{"compound": "RaO", "space_group": "Fm-3m", "system": "(110) surface, 4.0 Å film", "method": "N12-SX", "theoretical min. direct gap [eV]": 2.514}
{"compound": "KPtO6I", "space_group": "P312", "method": "sX-LDA", "theoretical min. direct gap [eV]": 3.935}